Computed values

amorphous ternary oxide containing indium and zinc in a mole ratio of 1 to 2, In atom (neighbours O at 2.08, 2.10, 2.12, 2.14 and 2.35 Å; nearest metal Zn at 3.00 Å; 2.36 Å from the defect) at an O vacancy (charge +2; the missing O was bonded to 2 In and 2 Zn; nearest metals In at 2.4 Å, Zn at 2.5 Å, Zn at 2.7 Å, In at 2.8 Å and Zn at 2.9 Å); HSE06 ΔSCF on r2SCAN geometries (remark: not checked against measurements; a learned potential made the glass; includes a lasting rearrangement of the glass; without the cell's charged background, about 0.2 eV higher per unit of positive charge); In 3d binding energy relative to the average for indium in the defect-free film: 0.50 eV
GaP, copper substitutional on gallium (CuGa), charge -1, spin 1/2, about C1 symmetry, nucleus: P with 1 Cu at 2.30 Å and 3 Ga at 2.34 to 2.36 Å, 2.3 Å from the atom with the most spin; PBEsol on HSE06 geometries (remark: the isotropic part lacks core polarization; in a test radical the isotropic part was over 25% off the all-electron value); isotropic hfcc a(³¹P): 163 MHz; axial hyperfine parameter b of phosphorus-31 (with A∥ = a + 2b): 60.9 MHz
F-terminated amorphous HfO2 (6.7 F nm⁻²), F atom (bonded to C; one of 2 alike) of intact adsorbed CHF3, surface coverage 0.84 nm⁻²; r2SCAN+rVV10 (remark: one small patch, and a learned potential made the glass; the surface is metastable, as it has a lower form); bond distance R(F–C): 1.32 Å; vertical distance above the highest heavy atom of the adsorbate-free surface: 0.1 Å
AlN, gallium substitutional on aluminum adjacent to a nitrogen self-interstitial (Ga(Al)–N(i)), lowest formation energy configuration for each q; DFT-HSE06 (remark: not checked against measurements); variation in defect formation energy with Fermi level at the top of the valence band, charge state +3, isotropic volume change of -1.5%: 333 meV; variation in defect formation energy with Fermi level at the top of the valence band, charge state +3, isotropic volume change of +1.5%: -327 meV; change in defect formation energy at -2% biaxial strain in the (001) plane for charge state +3, with the Fermi level at the VBM: 158 meV; change in defect formation energy at +2% biaxial strain in the (001) plane for charge state +3, with the Fermi level at the VBM: -201 meV; ΔE_form (-1% strain, uniaxial stress ∥ [100], q = +3, EF at VBM, most stable orientation): 9 meV; ΔE_form (+1% strain, uniaxial stress ∥ [100], q = +3, EF at VBM, most stable orientation): -35 meV
amorphous ternary oxide containing indium and zinc in a mole ratio of 1 to 1, O atom (neighbours Zn at 1.99 Å (which has 4 O), Zn at 1.99 Å (4 O), In at 2.16 Å (5 O), In at 2.17 Å (6 O)), defect-free, melt-quenched sample 6, broadened by 1 eV, energy scale aligned to the experimental peak of ZnO; r2SCAN with half a core hole (remark: not checked against measurements; a learned potential made the glass); cross section at the 1st of 2 maxima in the O K-edge NEXAFS spectrum: 0.94 Mb; peak absorption cross section at the oxygen K edge (2nd peak out of 2): 0.93 Mb
IrSi [Pnma], sodium substitutional on silicon (NaSi), Δμi ≤ 0 and vacancy E_f ≥ 0 as the only bounds on the rich limits, no limits from other compounds; optB86b-vdW on r2SCAN geometries (remark: not checked against measurements; may not be converged with the cell's size); Na impurity formation energy in the Ir-rich limit, referenced to bulk Na: 2.22 eV; Na impurity formation energy in the Si-rich limit, referenced to bulk Na: 3.51 eV
trigonal LiNbO3, potassium substitutional on lithium (KLi); r2SCAN with HSE06 band edges (remark: the carriers may be the host's own; a charge may not be stable; such peaks were too low in GaN); emission peak energy for radiative electron capture in charge state +4: 0.90 eV
a regular Si-O bond near the interface of SiO2 on the polar faces of 4H-SiC (model 3), 0.2 Å into the amorphous SiO2 from interface 1, the Si face, (0001), of 4H-SiC against SiO2, total charge 0, reaction: Si-O + H2O → Si-OH + H-O; RPBE + transition-state theory with a kT/h prefactor (remark: one path at one site in one model; a route with other bond changes is lower; HSE06 and r2SCAN have different tops; r2SCAN's zero-point terms may not suit the hybrids; not checked against measurements); log₁₀ of the forward reaction rate (s⁻¹) including zero-point energy at 125 °C: -7.8; log₁₀ of the forward reaction rate (s⁻¹) including zero-point energy at 400 °C: 0.9; log10 of the reverse-reaction rate per second with zero-point vibrational energy correction, 125 °C: -12.3; log10 of the reverse-reaction rate per second with zero-point vibrational energy correction, 400 °C: -1.8
reaction Ni(CH2CCH2)(Cp)* → Ni(Cp)* + CH2CCH2* on Ni-terminated δ-Ni2Si(100) (axes b < a < c); harmonic transition-state theory on r2SCAN+rVV10//rev-vdW-DF2 (remark: the same calculation in rev-vdW-DF2 missed its lab check on barriers; an adsorbate's ring lies on the surface, and has nearly left its metal); log10 of the forward rate coefficient in s⁻¹ at 200 °C: 9.7; log10 of the forward rate coefficient in s⁻¹ at 300 °C: 10.3; log10 of the forward rate coefficient in s⁻¹ at 400 °C: 10.7
2H-WS2 (P63/mmc) with F on 2.08% of the S sites (7.7×10²⁰ cm⁻³), bulk layered crystal, periodic array of neutral dopants, at the undoped r2SCAN+rVV10 lattice, site symmetry m, no spin-orbit coupling; r2SCAN on r2SCAN+rVV10 geometries (remark: not checked against measurements; another form is close in energy, and other methods may prefer it; other states lie between the host-like edges); theoretical dopant-induced band-gap change ΔEg between host-derived band edges: 0.000 eV
V_O–Cl pair near the SiO2/GaN heterointerface on the polar faces, 0.7 Å into amorphous SiO2 from interface 1 (Ga face, (0001), of GaN); DFT-HSE06 (remark: one site in one model; includes a wider rearrangement of the stack; this method missed its lab check); thermodynamic charge-state transition energy (+1/-1) from the valence band top of GaN: 2.78 eV
atomic F on the Ru(10-11) surface, 1.5 F atoms/nm², most stable site; rev-vdW-DF2 (remark: this method missed its lab check on pure metals); reaction energy of HF(g) → F* + ½ H2(g), negative if exothermic: -0.60 eV
unsupported (-111) nanosheet comprising 6 cationic layers of m-Hf0.5Zr0.5O2 (P21/c), Hf and Zr in alternate planes, bare, doped with 1 La for Hf and 1 F for O per 44 Å² cell, dopants in the outermost cation layer; r2SCAN+rVV10 (remark: this method missed its lab check); E_seg vs. slab center (negative favors segregation): -2.514 eV per La
H/Ge(111) at a coverage of one H on every top-layer Ge atom, etch step (*Ge)SiHCl2 + HF(g) → *GeH + SiHCl2F(g) (HF breaking the last Si-Ge back bond), lateral cell size: 1.25 nm²; transition-state theory on r2SCAN+rVV10 (remark: this method missed its lab check on barriers); log10 of the elementary-step rate per free surface site in s⁻¹ from the gas at p = 1 Torr and T = 25 °C: -16.9; log10 of the elementary-step rate per free surface site in s⁻¹ from the gas at p = 1 Torr and T = 250 °C: -8.5; log10 of the elementary-step rate per free surface site in s⁻¹ from the gas at p = 1 Torr and T = 600 °C: -3.9; log₁₀[k(25 °C)/s⁻¹] for reaction from the adsorbed complex: -11.3; log₁₀[k(250 °C)/s⁻¹] for reaction from the adsorbed complex: -1.5
argutite (GeO2), rhodium substitutional on germanium (RhGe), lowest formation energy configuration for each q; DFT-r2SCAN (remark: not checked against measurements); E(0/−) - E_VBM: 1.37 eV; pressure coefficient of the (0/-1) transition level relative to the valence band maximum: 12 meV/GPa; pressure coefficient of EC − ε(0/-1): 39 meV/GPa
amorphous phase of In-Ga-Zn-O with 3:1:1 cation stoichiometry, O atom (bonded to 3 In and 1 Zn; 2.83 Å from the defect) at interstitial H (charge -1; as a hydroxyl; nearest metals In at 2.3 Å, Zn at 2.3 Å, Zn at 2.6 Å, In at 2.7 Å and In at 2.8 Å); DFT-r2SCAN (remark: such values missed their lab check; a learned potential made the glass; it may ionize in a larger cell; metals trap two of the electrons, and in HSE06 such forms are almost never as stable as charge +1); C_Q (e²qQ/h) of ¹⁷O: 2.57 MHz; asymmetry parameter of the nuclear quadrupole interaction: 0.82
Mo [Im-3m], W-N pair (W on Mo's site and interstitial N), 108-site supercell, 2.17 Å apart, sharing 4 host neighbours, N beside 5 Mo; DFT-r2SCAN (remark: not checked against measurements); binding energy of the complex (positive if association is favoured): -0.105 eV
a (001) superlattice of perovskite SrTiO3 and SrHfO3, 1 and 3 cation planes in turn, stress-free, space group Pc; DD-PBE0 on r2SCAN+rVV10 geometries (remark: not checked against measurements); theoretical VBM–CBM gap: 4.87 eV
amorphous ternary oxide containing indium and zinc in a mole ratio of 1 to 5, O atom (bonded to 4 Zn; 3.13 Å from the defect) at an O vacancy with one H 2.3 Å away (charge -1; as H on metal; the missing O was bonded to 1 In and 4 Zn; the metals nearest to the vacant site are Zn at 1.5 Å, Zn at 1.7 Å, Zn at 2.0 Å, Zn at 2.4 Å and In at 2.4 Å); DFT-r2SCAN (remark: such values missed their lab check; a learned potential made the glass; it may ionize in a larger cell; metals trap two of the electrons, and in HSE06 such forms are almost never as stable as charge +1); C_Q (e²qQ/h) of ¹⁷O: 2.95 MHz; asymmetry parameter of the nuclear quadrupole interaction: 0.85
amorphous ternary oxide containing indium and gallium in a mole ratio of 2 to 1, O atom (neighbours Ga at 2.08 Å (which has 5 O), In at 2.14 Å (6 O), In at 2.19 Å (6 O), In at 2.22 Å (6 O)), defect-free, melt-quenched sample 6, broadened by 1 eV, energy scale aligned to the experimental peak of ZnO; r2SCAN with a full core hole (remark: not checked against measurements; a learned potential made the glass); cross section at the 1st of 3 maxima in the O K-edge NEXAFS spectrum: 1.32 Mb; peak absorption cross section at the oxygen K edge (2nd peak out of 3): 0.85 Mb; photoabsorption cross-section σ at the 3rd of 3 O K-edge peaks: 0.36 Mb
the reaction SiH2Cl2* → SiHCl2* + H* on Si-terminated C54-TiSi2(111) precovered with 4.4 CH3CH(CH3)O per nm², 1.36 nm² cell; harmonic transition-state theory on RPBE//rev-vdW-DF2 (remark: the layer has a lower arrangement that the search missed; the surface itself rearranges; counts from the reactant's rearranged layer; the top may be too high, as its layer is in a higher form than the reactant's; the search may have missed a lower arrangement of the layer; getting through the layer probably has a higher barrier); log10 of the reactive sticking probability at 300 °C, assuming no blocking by the layer: -24.9
amorphous ternary oxide containing indium and gallium in a mole ratio of 3 to 1, O atom (bonded to 3 In; 2.81 Å from the defect) at interstitial H (charge -1; as H on metal; nearest metals In at 1.8 Å, In at 2.1 Å, In at 2.8 Å, In at 2.9 Å and In at 3.5 Å); DFT-r2SCAN (remark: not checked against measurements; a learned potential made the glass; usually not the lowest form at this charge; without the cell's charged background, about 0.2 eV higher per unit of positive charge; with the core hole its sign may differ); O 1s BE shift (initial state only) vs. mean O BE of the defect-free film: 0.22 eV; initial-state contribution to the O 1s binding energy shift, referenced to the same atom with no defect present: 0.09 eV
α-Al2O3 [R-3c], Mg on Al's site next to Zr on Al's site, charge -1, spin 1/2, about C1 symmetry, nucleus: Al with 6 O at 1.80 to 2.00 Å, 3.27 Å from the atom with the most spin; r2SCAN on HSE06 geometries (remark: the isotropic part lacks core polarization); isotropic hyperfine parameter a for ²⁷Al: 15.8 MHz; ²⁷Al anisotropic hyperfine constant b (A∥ = a + 2b): 0.80 MHz
a Si vacancy with added 4 H near the interface of SiO2 on Si0.75Ge0.25(001) strained to Si, 3.5 Å into the Si0.75Ge0.25 from interface 1; DFT-HSE06 (remark: one site in one model; a nearby site is lower; a lower state of another sort isn't counted; not checked against measurements); binding energy w.r.t. 4 gas-phase H atoms (positive when bound), Fermi level at the conduction band edge of Si0.75Ge0.25: 11.28 eV
clean Ir(111), band of the Ir-F stretch of F bonded to Ir (one mode per cell) at the reacting site before the step F* + SiF3* → SiF4 (earlier: SiF4 dissociates at its bond to F), slab model with a cell area of 1.0 nm²; DFT-PBEsol (remark: such values missed their lab check in r2SCAN+rVV10); harmonic wavenumber: 543 1/cm
amorphous phase of In-Ga-Zn-O with 2:1:2 cation stoichiometry, O atom (of those within 4 Å) whose 1s level changes most at an O vacancy (charge +2); HSE06 on r2SCAN geometries (remark: such values missed their lab check; a learned potential made the glass; some sites include a lasting rearrangement of the glass); mean abs(C_Q) of ¹⁷O over 31 sites: 3.80 MHz; unsigned ¹⁷O QCC (C_Q), min. over 31 sites: 1.72 MHz; highest absolute value of C_Q(¹⁷O) across 31 sites: 6.45 MHz; 1σ scatter of absolute ¹⁷O C_Q values over 31 sites: 1.47 MHz; ¹⁷O C_Q magnitude (mean of the 3 sites with 2 In and 1 Ga neighbors): 3.95 MHz; mean ¹⁷O abs(C_Q), 5 sites bonded to 2 In, 1 Ga and 1 Zn: 2.94 MHz
B-Nb2O5 [C2/c], As on O's site, on the 8f site with 2 Nb neighbours at a mean 1.94 Å; DFT-r2SCAN; Bader charge on As for defect charge state q = +7: 2.93 e
aqueous [Ca(C2H7O7P2)(H2O)5]⁺, distorted pentagonal bipyramidal, singlet, ligand bound by 2 phosphoryl O, protonated at alcohol O and phosphoryl O ×3; ligand, in any protonation state: 1-hydroxyethane-1,1-diphosphonate; ωB97M-V/SMD//B3LYP-D4 with no outer waters; Ca IAO atomic charge: 1.76 e; q_IAO(1-hydroxyethane-1,1-diphosphonate): -0.85 e; average net charge per water ligand from IAO population analysis: 0.02 e; maximum hydrogen IAO charge: 0.449 e
Cu2Al3 [P-3m1], free-standing 0.43 nm thick (10-10) film, 4-atomic-layer slab with two Al-terminated surfaces; DFT-r2SCAN (remark: this method missed its lab check on elements' work functions); work function Φ: 4.35 eV
ScAl [Pm-3m], lithium diffusion via vacancies, occupying the Sc lattice site, associated with a missing Sc atom; PBEsol on r2SCAN geometries (remark: not checked against measurements; the whole cell distorts, so it may depend on the cell's size; an upper bound; activation energies built on it missed their lab check); migration barrier in all three dimensions: 1.77 eV; peak energy of the highest impurity–vacancy exchange step, measured from the most strongly bound impurity–vacancy pair: 1.21 eV
GaN, beryllium substitutional on gallium adjacent to a phosphorus substitutional on nitrogen (BeGa–PN), charge 0, Cs symmetry, local vibrational mode: the 3rd highest of 6, mostly of atoms other than the defect's Be, in a phonon gap; HSE06 at r2SCAN's lattice (remark: its lab check passed, but had no case like this); harmonic wavenumber: 445 1/cm
formation of [Mn(H3SiO4)2(H2O)4] from [Mn(H3SiO4)(H2O)5]⁺ and H3SiO4⁻ in aqueous solution with loss of H2O, ligand, in any protonation state: silicate; LC-ωPBE-D3(BJ)/SMD//B3LYP-D4 with no outer waters (remark: the same calculation in ωB97M-V/SMD missed its lab check; the method's mean absolute error on like measurements is 10.4 log units); log10 of the complex formation constant at 25 °C: 9.2